formula & space group & case & method & remark & result \\
\hline
IrRh$_{2}$Sn & #139 & (1 0 0) slab, d$_{slab}$ = 7.9 Å & DFT-PBE & - & density of states within about 0.2 eV of the Fermi energy 0.893 states/eV per atom \\
BiPd & #194 & (10-10) slab, d$_{slab}$ = 11.1 Å & DFT-PBEsol & doubtful & density of states within about 0.2 eV of the Fermi energy 0.640 states/eV per atom \\
Ag & R-3m & (0001) surface, 14.2 Å film & DFT-r2SCAN & - & density of states within about 0.2 eV of the Fermi energy 0.280 states/eV per atom \\
rock-salt TiN & Fm-3m & (001) surface, 8.4 Å film & DFT-r2SCAN & - & density of states within about 0.2 eV of the Fermi energy 0.514 states/eV per atom \\
rocksalt ZrC & - & - & DFT-PBEsol & - & density of states within about 0.2 eV of the Fermi energy 0.156 states/eV per atom; mean Fermi speed 5.574 10⁵ m/s \\
umangite (Cu$_{3}$Se$_{2}$) & - & (1 0 0) slab, d$_{slab}$ = 12.8 Å & DFT-PBEsol & - & density of states within about 0.2 eV of the Fermi energy 0.733 states/eV per atom \\
NbPt2 & Immm & (010) surface, 7.9 Å film & DFT-PBE & - & density of states within about 0.2 eV of the Fermi energy 0.706 states/eV per atom \\
monoclinic CoGe & C2/m & - & DFT-PBE & doubtful: the average over energy may be far from the value at the Fermi level itself, and can even change the other way & density of states within about 0.2 eV of the Fermi energy 0.573 states/eV per atom \\
TaW2 & Fmmm & - & DFT-PBE & - & density of states within about 0.2 eV of the Fermi energy 0.441 states/eV per atom; mean Fermi speed 7.774 10⁵ m/s \\
L12 Fe$_{3}$Ni & - & - & vdW-DF & - & density of states within about 0.2 eV of the Fermi energy 1.346 states/eV per atom; mean Fermi speed 2.555 10⁵ m/s; spin polarization around the Fermi energy -1.24 %; maximum local spin moment 2.108 μB \\
ordered PtSe$_{1.5}$Te$_{0.5}$ & #156 & 2D slab, thickness 1 layer & DFT (LDA) & - & density of states within about 0.2 eV of the Fermi energy 0.231 states/eV per atom \\
PdPt2Ni & Pmmm & - & DFT-PBEsol & - & density of states within about 0.2 eV of the Fermi energy 1.627 states/eV per atom; mean Fermi speed 2.667 10⁵ m/s; spin polarization around the Fermi energy -39.58 %; maximum local spin moment 0.865 μB \\
hcp La & P63/mmc & (0001) surface, 14.9 Å film & DFT-PBEsol & - & density of states within about 0.2 eV of the Fermi energy 2.443 states/eV per atom \\
AlCu & #166 & (11-20) slab, d$_{slab}$ = 8.2 Å & DFT-PBEsol & - & density of states within about 0.2 eV of the Fermi energy 0.484 states/eV per atom \\
TiVGe$_{4}$ & #22 & (1 1 0) slab, d$_{slab}$ = 8.5 Å & DFT-r2SCAN & - & density of states within about 0.2 eV of the Fermi energy 0.456 states/eV per atom; spin polarization around the Fermi energy 12.95 %; maximum local spin moment 1.678 μB \\
HfWN$_{2}$ & #187 & (11-20) slab, d$_{slab}$ = 5.8 Å & DFT-PBE & - & density of states within about 0.2 eV of the Fermi energy 0.614 states/eV per atom \\
δ′-NbN & P63/mmc & (10-10) surface, 5.1 Å film & DFT-PBEsol & - & density of states within about 0.2 eV of the Fermi energy 0.793 states/eV per atom \\
W$_{5}$Mo & #65 & (0 1 0) slab, d$_{slab}$ = 4.5 Å & rSCAN & - & density of states within about 0.2 eV of the Fermi energy 0.957 states/eV per atom \\
tetrataenite (NiFe) & - & (1 1 0) slab, d$_{slab}$ = 5.3 Å & RPBE & - & density of states within about 0.2 eV of the Fermi energy 0.995 states/eV per atom; spin polarization around the Fermi energy -62.79 %; maximum local spin moment 3.054 μB \\
PdNiGe$_{2}$ & #31 & - & DFT-PBE & - & density of states within about 0.2 eV of the Fermi energy 0.331 states/eV per atom \\
WRuO$_{4}$ & #65 & (1 0 0) slab, d$_{slab}$ = 10.2 Å & DFT-PBE & - & density of states within about 0.2 eV of the Fermi energy 0.635 states/eV per atom \\
ScZr$_{2}$C$_{3}$ & #139 & - & DFT (LDA) & - & density of states within about 0.2 eV of the Fermi energy 0.321 states/eV per atom \\
B2 PdCu & Pm-3m & (110) surface, 14.7 Å film & DFT (LDA) & doubtful & density of states within about 0.2 eV of the Fermi energy 0.740 states/eV per atom \\
Fe$_{2}$PtNi & #47 & (1 1 0) slab, d$_{slab}$ = 4.2 Å & DFT-PBEsol & - & density of states within about 0.2 eV of the Fermi energy 1.181 states/eV per atom; spin polarization around the Fermi energy -63.20 %; maximum local spin moment 2.940 μB \\
TiTa & #65 & (1 0 0) slab, d$_{slab}$ = 9.7 Å & DFT-PBEsol & - & density of states within about 0.2 eV of the Fermi energy 1.537 states/eV per atom \\
ZrTi$_{2}$N$_{2}$O & #107 & (1 1 0) slab, d$_{slab}$ = 4.4 Å & revPBE & - & density of states within about 0.2 eV of the Fermi energy 0.544 states/eV per atom \\
WTiC$_{2}$ & #166 & (11-20) slab, d$_{slab}$ = 4.6 Å & DFT-r2SCAN & - & density of states within about 0.2 eV of the Fermi energy 0.444 states/eV per atom \\
WMo$_{2}$ & #12 & (0 1 0) slab, d$_{slab}$ = 6.6 Å & vdW-DF2 & - & density of states within about 0.2 eV of the Fermi energy 0.991 states/eV per atom \\
Al$_{2}$Cu & #164 & (10-10) slab, d$_{slab}$ = 14.7 Å & DFT-PBEsol & doubtful & density of states within about 0.2 eV of the Fermi energy 0.371 states/eV per atom \\
NiCu & - & thin (001)-oriented layer, slab thickness ca. 8 Å, Miller indices {311} in the underlying cubic lattice, Ag substitution at the outermost Cu positions & DFT-PBEsol & - & density of states within about 0.2 eV of the Fermi energy 1.020 states/eV per atom; spin polarization around the Fermi energy -58.79 %; maximum local spin moment 0.425 μB \\
ordered W$_{0.5}$Mo$_{0.5}$Si$_{2}$ & #65 & (1 0 0) slab, d$_{slab}$ = 6.8 Å & DFT-PBE & - & density of states within about 0.2 eV of the Fermi energy 0.661 states/eV per atom \\
TaNbCN & #156 & (11-20) slab, d$_{slab}$ = 7.5 Å & DFT-PBEsol & - & density of states within about 0.2 eV of the Fermi energy 0.659 states/eV per atom \\